| Compound | Space group | Case | Method | Remark | Surface energy [J/m^2] |
|---|---|---|---|---|---|
| tetragonal Cs2 H4 Pd1(100) surface | P4₂/mnm, No. 136 | 15.3 Å film | MACE-MPA-0 (machine-learned potential) | - | 0.26 |
| tetragonal Cu1 Gd1 O1 Se1(100) surface | P4/nmm, No. 129 | 3.9 Å film | LDA+U+SOC | doubtful: it includes the strain energy of another functional's geometry | 0.90 |